With optB86b-vdW, we obtain for MgHfCuZn [#216] a computed VBM–CBM gap of 0.0 eV.

Calculations on the (100) surface of IrB [P4/nmm] (8.5 Å film) with r2SCAN yield an E$_{vac}$ − E$_{F}$ of 5.2 eV.

With rVV10, we obtain for neutral Mo$_{\mathrm{i}}$ in Ta$_{3}$MoS$_{7}$Se [#160] (36 atoms/cell) (remark: doubtful: the cells may differ in a second way, such as a distortion that only some of them made, so their differences needn't come from the stated change) a density of states within about 0.4 eV of the Fermi energy of 0.595 states/eV per atom.

Calculations on neutral v$_{\mathrm{Hf}}$ (next to 6 S) in Hf$_{2}$NbS$_{3}$Te$_{3}$ [#156] (36-atom supercell, referenced to the pure elements) with HSE06+D3(BJ) (remark: doubtful: it includes the strain energy of another functional's geometry) yield an energy of formation of 9.9 eV.